DFT results

Task: estimate the r2SCAN+rVV10 with HSE06 band edges result for a missing Sr atom (VSr) in Se2 Sr1 Te1 (space group #6) (1a site at x = 0, y = 0, z = 0, growth conditions giving the lowest defect formation energy) (remark: further charges may be stable).
Answer: formation energy with Fermi level in mid gap 0.61 eV

Task: estimate the r2SCAN with HSE06 band edges result for N replacing Se (NSe) in Ag1 Ba1 F1 Se1 (space group #129) (at the defect's most favorable μ limit).
Answer: formation energy with Fermi level in mid gap 4.71 eV

Q: What does r2SCAN with HSE06 band edges give for a missing In atom (VIn) in ordered In0.75Ga0.25N (space group #8) (Wyckoff position 2a at (0, 0, 0), chemical potentials set by the host's decomposition phases) (remark: further charges may be stable)?
A: The formation energy with Fermi level in mid gap is 4.02 eV.

Q: What does r2SCAN+rVV10 with HSE06 band edges give for interstitial Se in Zn4Te3Se (space group P-43m) (in the growth that favours it most)?
A: The formation energy with Fermi level in mid gap is 2.14 eV.